With PBEsol on HSE06 geometries, we obtain for Ca on Ga's site next to Fe on Ga's site in wurtzite GaN (P63mc) (charge +1, spin 5/2, about Cs symmetry) (remark: the ground state is unsure; not a gapped ground state in this method) a total net spin on calcium atoms of 0.04 electrons, a total net spin on iron atoms of 3.12 electrons, a total net spin on gallium atoms of 0.17 electrons and a total net spin on nitrogen atoms of 1.68 electrons.

With PBEsol on HSE06 geometries, we obtain for a nearest-neighbor Ca_Ga–H_i pair in β-Ga2O3 (C2/m, No. 12) (charge +1, spin 1/2, on the Ga site with 6 O at a mean 2.00 Å, about C1 symmetry) a total net spin on calcium atoms of 0.00 electrons, a total net spin on gallium atoms of -0.01 electrons, a total net spin on hydrogen atoms of 0.00 electrons and a total net spin on oxygen atoms of 1.01 electrons.